## HfO2 (Pca21), C on O's site next to Si on Hf's site, charge +2, at a 4-fold site of O, C1 symmetry
RPBE at r2SCAN's lattice results
remark: the structure may be metastable in r2SCAN
bond length C-O (the shortest at the defect, 96-site cell, one k-point): 1.459 Å
mean distance from Si to 3 O neighbours (for the defect's Si, 96-site cell, one k-point): 1.683 Å

## pristine platinum (111) substrate, C atom (in C12H9Co2O6; bonded to O and Co, and to Pt of the surface; one of 4 alike) of reacted dicobalt hexacarbonyl tert-butylacetylene (split into C12H9Co2O6 (on Pt) and H (on Pt)), adsorbed at a surface density of 0.94 × 10¹⁴ per cm²
r2SCAN+rVV10 results
remark: other products may be lower
bond length C-O: 1.17 Å
bond length C-Co: 1.88 Å
bond length C-Pt (to the surface): 1.99 Å
height above the adsorbate-free surface's top heavy atom: 2.1 Å

## ordered Hf0.5Zr0.5O2 (Pc), C-La pair (C(O)–La(Zr)), polar orthorhombic phase, alternating Hf and Zr (001) planes, -1 charge state, 4-fold coordinated O site, C1 symmetry
r²SCAN results
bond length C-O (at the defect): 1.563 Å
net spin moment: 0 μB

## monoclinic ZrO2(001) hydroxylated to 7.5 bridged OH groups/nm², C atom (in C5H7O2; bonded to O and 2 C; one of 2 alike) of reacted acetylacetone (enol) (split into C5H7O2 (on Zr) and H (on O)), adsorbed at a surface density of 0.93 × 10¹⁴ per cm²
r2SCAN+rVV10 results
remark: other products may be lower
bond length C-O: 1.26 Å
shortest bond length C-C: 1.41 Å
longest bond length C-C: 1.51 Å
height above the adsorbate-free surface's top heavy atom: 3.1 Å

## clean MgO(100) surface, C atom (bonded to O and Mo; one of 5 alike) of intact adsorbed Mo(CO)6, adsorbed at a surface density of 0.71 × 10¹⁴ per cm²
r2SCAN+rVV10 results
remark: a bond of the surface opens
bond length C-O: 1.16 Å
bond length C-Mo: 2.01 Å
height above the adsorbate-free surface's top heavy atom: 2.7 Å

## clean Cu2O(111) surface, C atom (bonded to O and 2 C, and to O of the surface) of intact adsorbed hexafluoroacetylacetone (enol), adsorbed at a surface density of 0.81 × 10¹⁴ per cm²
r2SCAN+rVV10 results
remark: another termination may be more stable; the surface is metastable, as it has a lower form; includes a rearrangement of the slab; at best metastable, as a reacted form is lower
bond length C-O: 1.37 Å
shortest bond length C-C: 1.53 Å
longest bond length C-C: 1.55 Å
bond length C-O (to the surface): 1.49 Å
height above the adsorbate-free surface's top heavy atom: 1.2 Å

## pristine copper (111) substrate, C atom (in CO; bonded to O, and to 3 Cu of the surface) of the adsorbed product of the step CCTBA → CO* + C11H10Co2O5* (CCTBA dissociates at its Co-C bond), adsorbed at a surface density of 1.14 × 10¹⁴ per cm²
r2SCAN+rVV10 results
remark: the product may have lower forms
bond length C-O: 1.17 Å
shortest bond length C-Cu (to the surface): 2.01 Å
longest bond length C-Cu (to the surface): 2.04 Å
height above the adsorbate-free surface's top heavy atom: 1.4 Å

## pristine molybdenum (110) substrate, C atom (bonded to O and Co, and to 3 Mo of the surface; one of 4 alike) of intact adsorbed dicobalt hexacarbonyl tert-butylacetylene, adsorbed at a surface density of 0.65 × 10¹⁴ per cm²
r2SCAN+rVV10 results
remark: partly dissociated, with a bond stretched by over 18%
bond length C-O: 1.29 Å
bond length C-Co: 1.94 Å
shortest bond length C-Mo (to the surface): 2.09 Å
longest bond length C-Mo (to the surface): 2.34 Å
height above the adsorbate-free surface's top heavy atom: 1.6 Å